Calculated properties

1. Ga1 N3 Sr3 [P6_3/m], substitutional Mn on the Ga site: r²SCAN with HSE06 band edges (remark: further charges may be stable; Its formation energy is below zero at every Fermi level, so either the crystal takes up this defect in bulk, or a competing phase that would limit it isn't listed) number of unpaired electrons per defect of charge +2 0.00, number of unpaired electrons per defect of charge +1 1
2. spinel zinc indate [Fd-3m], substitutional Mn on the Zn site: r²SCAN with HSE06 band edges (remark: further charges may be stable; Its formation energy is below zero at every Fermi level, so either the crystal takes up this defect in bulk, or a competing phase that would limit it isn't listed) number of unpaired electrons per defect of charge +3 2, number of unpaired electrons per defect of charge +2 3, number of unpaired electrons per defect of charge +1 4, number of unpaired electrons per defect of charge 0 5
3. t-zirconia, substitutional W on the Zr site: r²SCAN with HSE06 band edges (remark: further charges may be stable) number of unpaired electrons per defect of charge +2 0.00, number of unpaired electrons per defect of charge +1 1, number of unpaired electrons per defect of charge 0 2, number of unpaired electrons per defect of charge -4 0.00
4. GaPSeS3 [P1], Se on S's site, site 1a at 0.15 0.09 0.74: r²SCAN with HSE06 band edges (remark: further charges may be stable) number of unpaired electrons per defect of charge +1 1, number of unpaired electrons per defect of charge 0 0.00
5. ZnGaAlO4 [Imma], In on Zn's site: r²SCAN with HSE06 band edges (remark: further charges may be stable) number of unpaired electrons per defect of charge +1 0.00, number of unpaired electrons per defect of charge 0 1
6. As1 O1 Y1 Zn1 [P4/nmm], substitutional Zr on the Y site: r²SCAN with HSE06 band edges (remark: further charges may be stable) number of unpaired electrons per defect of charge +1 0.00, number of unpaired electrons per defect of charge 0 1
7. CuAu-ordered Ga0.5Al0.5N, substitutional C on the N site: r²SCAN with HSE06 band edges number of unpaired electrons per defect of charge +1 2, number of unpaired electrons per defect of charge 0 1, number of unpaired electrons per defect of charge -1 0.00
8. As2 O6 Pb1 [P-31m], As self-interstitial: r²SCAN with HSE06 band edges number of unpaired electrons per defect of charge +3 0.00, number of unpaired electrons per defect of charge +1 0.00, number of unpaired electrons per defect of charge 0 1, number of unpaired electrons per defect of charge -1 0.00
9. delafossite copper indium oxide [R-3m], substitutional vanadium on the Cu site: r²SCAN with HSE06 band edges (remark: further charges may be stable) number of unpaired electrons per defect of charge +2 2, number of unpaired electrons per defect of charge +1 3
10. tetragonal PbTiO3 [P4mm], Cl on O's site, site 1b at 0.5 0.5 0.84: r²SCAN with HSE06 band edges (remark: further charges may be stable) number of unpaired electrons per defect of charge +1 0.00, number of unpaired electrons per defect of charge 0 1
11. Ag1 Ba1 F1 Te1 [P4/nmm], substitutional La on the Ba site: r²SCAN+rVV10 with HSE06 band edges (remark: further charges may be stable) number of unpaired electrons per defect of charge +1 0.00, number of unpaired electrons per defect of charge 0 1
12. B4 Ba1 Bi2 O10 [P2_1/c], substitutional N on the O site, crystallographic site 4e, x/a = 0.13, y/b = 0.66, z/c = 0.4: r²SCAN with HSE06 band edges (remark: further charges may be stable) number of unpaired electrons per defect of charge 0 1, number of unpaired electrons per defect of charge -1 0.00
13. Se6 Sn2 Te1 [C2/m], substitutional Sb on the Sn site: r²SCAN+rVV10 with HSE06 band edges number of unpaired electrons per defect of charge +1 0.00, number of unpaired electrons per defect of charge 0 1, number of unpaired electrons per defect of charge -1 0.00
14. Bi3 In4 S10 [P-1], substitutional O on the S site, Wyckoff position 2i (0.38, 0.38, 0.48): r²SCAN with HSE06 band edges (remark: further charges may be stable) number of unpaired electrons per defect of charge +1 1, number of unpaired electrons per defect of charge 0 0.00, number of unpaired electrons per defect of charge -2 0.00
15. Ag1 Ga1 Mg2 S4 [I-42m], substitutional Al on the Mg site: r²SCAN with HSE06 band edges (remark: further charges may be stable) number of unpaired electrons per defect of charge +1 0.00, number of unpaired electrons per defect of charge 0 1
16. Na1 O8 Ta3 [Ibam], Ta monovacancy, Wyckoff 8j, x = 0.24, y = 0.26, z = 0: r²SCAN with HSE06 band edges (remark: further charges may be stable) number of unpaired electrons per defect of charge +3 0.00, number of unpaired electrons per defect of charge +2 1, number of unpaired electrons per defect of charge 0 1, number of unpaired electrons per defect of charge -1 0.00, number of unpaired electrons per defect of charge -5 0.00